Computed values

Compound, Symmetry, Case, Theory, Result
scheelite SrWO4, -, uniaxial [110] strain of -3%, r2SCAN, average volume per atom 14.6 Å3/atom
tetragonal Sc3HfCd4, "P4/mmm, no. 123", -, MACE-MPA-0 (machine-learned potential), lowest zone-center optical phonon frequency (negative if imaginary) 58.12 cm⁻¹
Hf2MnCo3, R-3m, -, PET-OMat-S (machine-learned potential), isotropic shear modulus μ (Hill approximation) 69.57 GPa; Young's modulus (Voigt–Reuss–Hill average) 182.9 GPa; elastic modulus C11 273.7 GPa; elastic modulus C12 108.9 GPa; elastic modulus C13 113.6 GPa; elastic modulus C33 260.5 GPa
trigonal Co7RhNi2, "P3m1, no. 156", -, PBEsol, magnetic moment 1.32 μB/atom